| Compound | Symmetry | Case | Functional | Remark | Result |
|---|---|---|---|---|---|
| amorphous ternary oxide containing indium and zinc in a mole ratio of 2 to 1 | - | In atom (bonded to 4 O; 3.79 Å from the defect) at an O vacancy (charge 0; the missing O was bonded to 3 In and 1 Zn; nearest metals In at 1.6 Å, In at 2.1 Å, In at 2.4 Å, Zn at 2.7 Å and In at 3.7 Å) | LAK on r2SCAN geometries | such values missed their lab check, which had only other elements; a learned potential made the glass; it may ionize in a larger cell; the sign means little, as η is near 1 | quadrupole coupling C_Q of ¹¹⁵In -250 MHz |
| iridium(111) carrying a quarter monolayer of oxygen in fcc hollows, (2×2) | - | band of the C-C stretch of CH bonded to two C and Ir (mixed with the bend of CH bonded to two C and Ir; the higher in wavenumber of 2 such; one mode per cell) at the reacting site after the step RuCp2 → Ru(C5H5)* + C5H5*, 1.0 nm² supercell | PBEsol | such values missed their lab check in r2SCAN+rVV10; the product may have lower forms | harmonic wavenumber 1370 cm-1 |
| amorphous ternary oxide containing indium and zinc in a mole ratio of 1 to 3 | - | Zn atom (bonded to 3 O and 1 H; to 3 O without the defect; 1.72 Å from the defect) at interstitial H (charge -1; as H on metal; nearest metals Zn at 1.6 Å, Zn at 1.7 Å, In at 3.0 Å, Zn at 3.0 Å and In at 3.1 Å) | HSE06 on r2SCAN geometries | such values missed their lab check; a learned potential made the glass; the structure isn't a minimum in HSE06; usually not the lowest form at this charge | quadrupole coupling C_Q of ⁶⁷Zn 41.4 MHz |
| interstitial H near the interface of SiO2 on 4H-SiC(11-20) | - | 0.1 Å into the amorphous SiO2 from interface 1, bonded to 1 C at charge +1, bonded to 2 Si at charge -1 | TASK | one site in one model; the same calculation in HSE06 missed its lab check | transition level above valence band of 4H-SiC (+1/0) 1.67 eV |
| HfO$_{2}$($\bar{1}$11) (monoclinic, hydroxylated, 2.3 terminal OH nm⁻² + 2.3 bridging OH nm⁻²) | - | O atom (in C8H19HfO3; bonded to C and Hf, and to Hf of the surface) of the adsorbed product of the step O-Hf(OtBu)3* + H2O → O-Hf(OH)(OtBu)2* + tBuOH (earlier: Hf(OtBu)4 binds at O-H and loses OtBu as tBuOH), at a coverage of 0.76/nm² | HSE06 ΔSCF on r2SCAN+rVV10 geometries | its lab check passed, but had no case like this; the product may have lower forms | core-level O 1s binding energy (from the vacuum level of the adsorbate-free surface, calibrated to one measured line) 536.74 eV; core-level O 1s binding-energy shift (relative to the substrate's own line) 1.55 eV |
| Sc occupying a single Si vacancy 3.1 Å below the δ-Ni$_{2}$Si(100) surface with Ni termination | - | cell edges b₀ < a₀ < c₀ | rev-vdW-DF2 | this method missed its lab check on pure metals; the clean slab may be magnetic; run without spin, though it may be magnetic; metastable, as a structure with a displaced host atom lies lower | substitution energy (Sc taken from solid Sc, Si returned to solid Si) 0.77 eV |
| non-crystalline In–Ga–Zn oxide with [In]:[Ga]:[Zn] = 2:1:3 | - | O atom (bonded to 1 In and 3 Zn; 3.11 Å from the defect) at an O vacancy holding one H (charge +1; as H on metal; the missing O was bonded to 1 In, 1 Ga and 1 Zn; nearest metals Zn at 1.9 Å, In at 2.2 Å, In at 3.0 Å, Zn at 3.1 Å and Zn at 3.1 Å) | HSE06 on r2SCAN geometries | such values missed their lab check; a learned potential made the glass; includes a lasting rearrangement of the glass; the sign means little, as η is near 1 | quadrupole coupling C_Q of ¹⁷O -1.84 MHz |
| niobium disilicide | P6$_{2}$22 | free-standing (10$\bar{1}$1) nanofilm (thickness 1.13 nm), [1$\bar{2}$10] transport at 300 K, 29-atomic-layer slab with two Si-terminated surfaces, each cleaved 0.67 Å above the underlying Si layer | r2SCAN | not checked against measurements; partly reconstructed from the ideal cut | ballistic conductance per width (Fermi level shifted by -0.2 eV) 2.18 G₀/nm; ballistic conductance per width (Fermi level shifted by -0.1 eV) 2.00 G₀/nm; ballistic conductance per width (Fermi level shifted by +0.1 eV) 2.78 G₀/nm; ballistic conductance per width (Fermi level shifted by +0.2 eV) 2.75 G₀/nm |
| amorphous In-Ga-Zn oxide (In:Ga:Zn = 5:1:6) | - | In atom (bonded to 6 O; 3.57 Å from the defect) at an O vacancy with one H 2.7 Å away (charge -1; as H on metal; the missing O was bonded to 1 In and 3 Zn; the metals nearest to the vacant site are Zn at 1.6 Å, Zn at 1.8 Å, In at 2.0 Å, Zn at 2.2 Å and Zn at 3.1 Å) | r2SCAN | such values missed their lab check, which had only other elements; a learned potential made the glass; it may ionize in a larger cell; metals trap two of the electrons, and in HSE06 such forms are almost never as stable as charge +1 | quadrupole coupling C_Q of ¹¹⁵In 145 MHz; field-gradient asymmetry η 0.88 |
| HfF$_{4}$ ($\bar{1}$11) | - | reaction Hf* + 4 F* + HCl(g) → Hf vacancy + HfF3Cl(g) + HF(g) at a top Hf atom (originally bonded to 6 F), surface unit cell of 1.78 nm² | RPBE//r2SCAN+rVV10 | r2SCAN+rVV10 missed its lab check on which materials etch | overall reaction energy per atom removed 1.37 eV |
| α-cristobalite SiO2(101) with 4.9 single silanols per nm² | - | reaction O-B(OiPr)2* + H2O → O-B(OH)(OiPr)* + iPrOH (co-reactant's ligand exchange; following O-H* + B(OiPr)3 → O-B(OiPr)2* + iPrOH; the grafted B is bonded to one O of the surface), 1.63 nm² cell | transition-state theory on HSE06-D3(BJ)//r2SCAN+rVV10 with a CCSD(T) cluster correction | r2SCAN+rVV10 missed its lab check on barriers; the products lie above the transition state | log10 of the rate constant of crossing the barrier in s⁻¹ (from the adsorbed state, 300 °C) 4.9; log10 of the rate constant of crossing the barrier in s⁻¹ (from the adsorbed state, 400 °C) 5.8 |
| O vacancy near the HfO$_{2}$/SiO$_{2}$/Si$_{0.75}$Ge$_{0.25}$(001) interface (Si$_{0.75}$Ge$_{0.25}$ strained to Si) | - | located 1.3 Å into the amorphous SiO$_{2}$ film from interface 1, the upper (001) Si$_{0.75}$Ge$_{0.25}$ surface, bonded to 2 Si atoms | HSE06 | one site in one model; one charge is only metastable; not converged with the cell's size; this method missed its lab check; includes rebonding | mass-weighted displacement ΔQ between the charge states (+1/0) 16.3 amu^½ Å |
| zircon (ZrSiO$_{4}$) | - | nitrogen replacing oxygen, N↑ − N↓ equivalent to 0 μB at q = +1 and 1 μB at q = 0 | HSE06 | one charge is never the lowest (negative U); the same atoms are lower as another defect; a lower electronic state was found; the carrier changes its orbital on the way; one vibration describes it poorly; from an extrapolated curve; such barriers missed their lab check, and real ones can be far lower | classical capture barrier from the configuration-coordinate curves (electron capture at charge +1) 0.00 eV |
| monoclinic ZrO2 | P21/c | Ca on Zr's site next to Ta on Zr's site, charge 0, spin 1/2, about C1 symmetry, nucleus: O with 3 Zr at 2.06 to 2.23 Å, 2.61 Å from the atom with the most spin | r2SCAN on HSE06 geometries | this charge is never the stable one | quadrupole coupling eQVzz/h of ¹⁷O -1.90 MHz; net spin on the atom (in its Voronoi cell) 0.092 electrons |
| elementary step *Al(N(CH$_{3}$)$_{2}$) → *Al + *N(CH$_{3}$)$_{2}$ on the Al termination of NiAl(100) | - | - | harmonic transition-state theory on rev-vdW-DF2 | this method missed its lab check on barriers | log10 of the forward rate constant in s⁻¹ (200 °C) 5.4; log10 of the forward rate constant in s⁻¹ (300 °C) 6.8; log10 of the forward rate constant in s⁻¹ (400 °C) 7.8; log10 of the backward rate constant in s⁻¹ (300 °C, per site at unit coverages) 2.9 |
| clean Si(001)-2×1 | - | reaction SiH2Cl2(g) → SiHCl2* + H* (dissociative adsorption) at neighbouring atoms of two dimers in one row (bare Si and bare Si), 2.36 nm² cell | HSE06-D3(BJ)//r2SCAN+rVV10 | r2SCAN+rVV10 missed its lab check on barriers; the path was followed in a higher electronic state | activation barrier (from the adsorbed state) 0.45 eV; overall barrier (largest rise from any state to a later one) 0.45 eV |
| amorphous Ga-Zn oxide (Ga:Zn = 1:2) | - | Zn atom (bonded to 4 O; 3.21 Å from the defect) at an O vacancy holding one H (charge +1; as H on metal; the missing O was bonded to 2 Ga and 1 Zn; nearest metals Zn at 1.9 Å, Ga at 2.0 Å, Ga at 2.4 Å, Zn at 3.2 Å and Ga at 3.3 Å) | HSE06 on r2SCAN geometries | such values missed their lab check; a learned potential made the glass | quadrupole coupling C_Q of ⁶⁷Zn 32.2 MHz |
| ligand exchange between [TiO(OH)$_{4}$]²⁻ and C$_{6}$H$_{6}$O in water (yielding [TiO(C$_{6}$H$_{5}$O)(OH)$_{3}$]²⁻ + H$_{2}$O) | - | ligand, in any protonation state: phenolate | r2SCAN-D4/SMD//B3LYP-D4 with no outer waters | not checked against measurements, and ωB97M-V/SMD's mean absolute error on binding constants is 9.3 log units | log10 of the equilibrium constant at 25 °C 3.3 |
| ligand exchange reaction [Au(H$_{2}$O)$_{2}$]⁺ + Br⁻ → [AuBr(H$_{2}$O)] + H$_{2}$O in water | - | - | ωB97M-V/C-PCM//B3LYP-D4 with no outer waters | the same calculation in ωB97M-V/SMD missed its lab check | log10 of the binding constant at 25 °C 17.3 |
| Ge(111), with one H on each top Ge atom, after adsorbing 9.6 H per nm² | - | removal of one surface atom as GeH2(g), 1.25 nm² cell | rev-vdW-DF2//r2SCAN+rVV10 | not checked against measurements; a rebuilt layer, which a real surface needn't reach; an upper bound | removal energy (at the easiest site found, with any ligands taken from the surface) 2.01 eV |
| water attack on the Ge-H bond of the GeH$_{2}$(SiH$_{3}$)-H cluster (model for SiGe), aided by H$_{3}$PO$_{4}$, in aqueous solution | - | extra explicit H2O: 3, etchant: 1 mol/L, pathway: direct, no adduct | r2SCAN-D4/SMD//B3LYP-D4 | this method missed its lab check; ωB97M-V's barriers for Ge and SiGe are far above those from measured etch rates | Gibbs energy barrier at 25 °C (largest rise from the reactants or any minimum reached first) 140.7 kJ/mol; log10 of the Eyring rate per bond in s⁻¹ (25 °C, 1 mol/L of etchant) -11.9 |
| Si dangling bond (backed by one Ge, one O and one Si) with added OH near the interface of SiO2 on Si0.5Ge0.5(001) strained to Si | - | 0.7 Å from interface 2 on the Si$_{0.5}$Ge$_{0.5}$ side | HISS | one site in one model; the site was built around H, so may be tight; a lower structure may be missing; not checked against measurements | passivation reaction energy (negative if exothermic) exchanging atoms with O2 molecules and H2 molecules (Fermi level at mid-gap of Si0.5Ge0.5) -4.21 eV; passivation reaction energy (negative if exothermic) from H2O, releasing 1/2 H2 (Fermi level at mid-gap of Si0.5Ge0.5) -1.45 eV |
| the reaction SiIN(C(CH3)(NCH(CH3)2))(CH(CH3)2)* → iPr-amd* + SiI* on Co/Si-terminated CoSi2(110) | - | iPr-amd: N,N'-diisopropylacetamidinate | RPBE//rev-vdW-DF2 | no saddle, as the path falls straight to the products | energy of the proposed path's top above the adsorbed reactant 0.42 eV |
| aqueous cleavage of the Si-C bond of Si(OH)-CH2 at a corner of the cage Si4(CH2)6, whose other corners bear H (a cluster model of SiC) by water | - | extra explicit H2O: 3, medium: pure water, path: associative, not the lowest found | PBE0-D3(BJ)/SMD//B3LYP-D4 | this method missed its lab check | Gibbs energy barrier at 25 °C (largest rise from the reactants or any minimum reached first) 206.8 kJ/mol |
| amorphous ternary oxide containing indium and zinc in a mole ratio of 1 to 2 | - | In atom (bonded to 4 O; to 5 O without the defect; 2.70 Å from the defect) at an O vacancy (charge 0; the missing O was bonded to 2 In and 2 Zn; nearest metals In at 1.8 Å, Zn at 1.8 Å, Zn at 2.5 Å, In at 2.7 Å and Zn at 3.1 Å) | r2SCAN | such values missed their lab check, which had only other elements; a learned potential made the glass | quadrupole coupling C_Q of ¹¹⁵In -102 MHz; field-gradient asymmetry η 0.68 |
| amorphous ternary oxide containing gallium and zinc in a mole ratio of 5 to 1 | - | O atom (bonded to 3 Ga at 1.85 to 1.94 Å), defect-free quenched configuration #4 | r2SCAN with semicore states | such values missed their lab check; a learned potential made the glass | quadrupole coupling C_Q of ¹⁷O 6.74 MHz |
| Si0.5Ge0.5(100)-(2×1), with one Cl on each dimer atom | - | Si atom (in C6H16NSi; bonded to 2 H and N, and to Cl of the surface) of reacted SiH3(NiPr2) (split into C6H16ClNSi (with Cl from the slab, with no bond to the surface) and H (on Ge)), coverage 0.82 per nm² | r2SCAN on r2SCAN+rVV10 geometries | one random arrangement of the alloy; other products may be lower | Bader charge of Si (ground state) 2.79 e; Bader charge of Si (with the core hole, counting its charge) 2.20 e; adsorbate's gain of Bader electrons with the core hole (which overstates the charge transfer) 0.40 |
| Co(tmeda)Cl$_{2}$* + Al* → Co(tmeda)Cl* + AlCl* on the Co(0001) surface | - | tmeda: tetramethylethylenediamine | rev-vdW-DF2 | this method missed its lab check; a bond is so stretched that an adsorbate may be little more than its pieces; only an estimate, as no saddle converged | activation barrier from the separately adsorbed reactants 0.05 eV |
| Hf adatom at a close-packed Rh(100) step | - | - | transition-state theory on PBEsol | the same calculation in r2SCAN+rVV10 missed its lab check on barriers | rate per path of descending the step by a hop (25 °C) 5.4e-18 s⁻¹; rate per path of descending the step by a hop (100 °C) 4.7e-12 s⁻¹; rate per path of descending the step by a hop (250 °C) 2.7e-05 s⁻¹; rate per path of descending the step by a hop (400 °C) 0.15 s⁻¹ |
| scandium(III) nitride | Fm$\bar{3}$m | tensile loading in the [111] direction, uniaxial stress state | RPBE | past the first instability in r2SCAN | true tensile stress (at 40% tensile strain) 77.3 GPa; true tensile stress (at 42.5% tensile strain) 76.5 GPa |
| RuCl₂(CO)₃ adsorbate on the aluminum-terminated (100) face of RuAl already covered by 14.9 additional aluminum atoms per square nanometer | - | in-plane cell area 1.07 nm² | RPBE//rev-vdW-DF2 | the same calculation in rev-vdW-DF2 missed its lab check on clean surfaces; it may split as it lands; the layer is metastable | adsorption energy (negative if bound) -1.86 eV |
| wurtzite aluminium nitride | P6$_{3}$mc | interstitial hydrogen paired with hafnium replacing aluminum, charge +1, spin 1/2, about Cs symmetry, nucleus: Al with 4 N at 1.88 to 1.90 Å, 3.63 Å from the atom with the most spin | PBEsol on HSE06 geometries | this charge is never the stable one; the isotropic part lacks core polarization | isotropic ²⁷Al hyperfine coupling a 10.9 MHz; axial ²⁷Al hyperfine coupling b (A∥ = a + 2b) 0.86 MHz |